## θ-aluminium oxide, pair made of substitutional nitrogen on the oxygen site and substitutional nitrogen on the oxygen site, charge +1, spin 1/2, on the O site with 3 Al at a mean 1.79 Å and the O site with 3 Al at a mean 1.79 Å, about C2h symmetry, nucleus: Al with 5 O at 1.85 to 2.00 Å and 1 N at 2.04 Å, 2.04 Å from the atom with the most spin, mean of 2 alike
PBEsol on HSE06 geometries results
remark: this charge is never the stable one
quadrupole coupling eQVzz/h of ²⁷Al: 2.67 MHz
net spin on the atom (in its Voronoi cell): -0.002 electrons

## wurtzite aluminium nitride (#186), substitutional cobalt on the aluminum site, charge +1, spin 5/2, about C3v symmetry, nucleus: Al with 4 N at 1.88 to 1.94 Å, 3.1 Å from the atom with the most spin, mean of 3 alike
r2SCAN on HSE06 geometries results
quadrupole coupling eQVzz/h of ²⁷Al: 6.21 MHz
net spin on the atom (in its Voronoi cell): 0.013 electrons

## carbon (#227), aluminum–vacancy pair, charge -1, spin 1, about D3d symmetry, nucleus: Al with 6 C at 2.02 Å, part of the defect, 2.02 Å from the atom with the most spin
PBEsol on HSE06 geometries results
quadrupole coupling eQVzz/h of ²⁷Al: 0.56 MHz
net spin on the atom (in its Voronoi cell): 0.069 electrons